Simulation summary

LAK on r2SCAN geometries run on Mg-doped GaSb (F-43m, 2.7×10²⁰ cm⁻³, 1.56% of Ga sites substituted), periodically repeated neutral impurity, at the pure host's r2SCAN+rVV10 lattice constants, SOC not included (remark: not checked against measurements) finished: rms hole–impurity matrix element times supercell volume at momentum transfer 0.45 Å⁻¹, 0.22 eV from the band edge = 43 eV Å³
HSE06 on r2SCAN geometries run on 4H-SiC (P63mc) with a substitutional Mg concentration of 1.3×10²¹/cm³ (2.78% of C lattice sites), periodic array of neutral dopants, site beside 4 Si (quasi-cubic), at the undoped r2SCAN lattice, site symmetry 1, no spin-orbit coupling (remark: not checked against measurements; another form is close in energy, and other methods may prefer it) finished: rms hole–impurity matrix element times supercell volume at momentum transfer 0.79 Å⁻¹, 0.27 eV from the band edge = 89 eV Å³